{"compound": "monoclinic hafnia", "system": "Mn on the Hf site, charge -1, spin 2, about C1 symmetry, nucleus: O with 3 Hf at 2.08 to 2.18 Å and 1 Mn at 2.26 Å, 2.26 Å from the atom with the most spin", "method": "r2SCAN on HSE06 geometries", "remark": "in a test radical the isotropic part was over 25% off the all-electron value", "isotropic ¹⁷O hyperfine coupling a [MHz]": -12.3, "axial ¹⁷O hyperfine coupling b (A∥ = a + 2b) [MHz]": -1.91}
{"compound": "alpha-quartz SiO2", "space_group": "P3221", "system": "P on Si's site next to interstitial O, charge 0, spin 1/2, about C2 symmetry, nucleus: O with 1 Si at 1.61 Å and 1 P at 1.65 Å, 2.14 Å from the atom with the most spin, mean of 2 alike", "method": "r2SCAN on HSE06 geometries", "remark": "in a test radical the isotropic part was over 25% off the all-electron value", "isotropic ¹⁷O hyperfine coupling a [MHz]": -24.0, "axial ¹⁷O hyperfine coupling b (A∥ = a + 2b) [MHz]": -24.2}